Sc2Se (P-3m1), I substituting for Se, 1 in 9; WC; electronic density of states near the Fermi level (within about 0.4 eV) 1.169 states/eV per atom
ZrTa5Al2C4 (P-3m1), substitutional niobium impurity at the tantalum site (site 3 of 3), site fraction 1/20; DFT-HSE06; electronic density of states near the Fermi level (within about 0.4 eV) 0.205 states/eV per atom
TaCu3Zn2 (P4/mmm), substitutional titanium impurity at the tantalum site, site fraction 1/4; DFT-HSE06; electronic density of states near the Fermi level (within about 0.4 eV) 0.369 states/eV per atom
Sn2Si7C (R3m); r2SCAN+rVV10+SOC; electronic density of states near the Fermi level (within about 0.4 eV) 0.106 states/eV per atom
FeCoAl2 (P4/mmm); DFT-r2SCAN (remark: doubtful); electronic density of states near the Fermi level (within about 0.4 eV) 0.499 states/eV per atom; spin polarization near the Fermi level -50.54 %; maximum site-projected spin moment 1.758 Bohr magnetons
CuGeAsS (R3m), substitutional phosphorus impurity at the arsenic site, 25% P-doped; v2-sregTM; electronic density of states near the Fermi level (within about 0.4 eV) 0.109 states/eV per atom
Ta5Ti2C7 (R-3m), substitutional silicon impurity at the carbon site (site 1 of 4), 14.3% Si-doped; r2SCAN+SOC; electronic density of states near the Fermi level (within about 0.4 eV) 0.349 states/eV per atom
Zr3TiN4 (C2/m); MS1; electronic density of states near the Fermi level (within about 0.4 eV) 0.370 states/eV per atom
Mg3Si2 (P4/mbm); DFT-HSE06; electronic density of states near the Fermi level (within about 0.4 eV) 0.245 states/eV per atom
LaZn5Ga2 (Immm); DFT-r2SCAN; electronic density of states near the Fermi level (within about 0.4 eV) 0.264 states/eV per atom
MgZr2Pt (P4mm), neutral zirconium vacancy defect (13-fold site), 32-site supercell; AM05; electronic density of states near the Fermi level (within about 0.4 eV) 0.668 states/eV per atom
NbPd5Zn (P4/mmm); r2SCAN+rVV10; electronic density of states near the Fermi level (within about 0.4 eV) 0.234 states/eV per atom
Ta7PbW8 (Amm2), middle pair; DFT-r2SCAN; electronic density of states near the Fermi level (within about 0.4 eV) 0.668 states/eV per atom
fluorite-type AuIn2, substitutional beryllium impurity at the indium site, site fraction 1/16; MS0 (remark: doubtful); electronic density of states near the Fermi level (within about 0.4 eV) 0.290 states/eV per atom
Y5Zr3N8 (R-3m), neutral Y vacancy (site 2 of 3), 32-atom cell; DFT-r2SCAN; electronic density of states near the Fermi level (within about 0.4 eV) 0.132 states/eV per atom
CaPt4Si2 (P42/mnm); SCAN; electronic density of states near the Fermi level (within about 0.4 eV) 0.402 states/eV per atom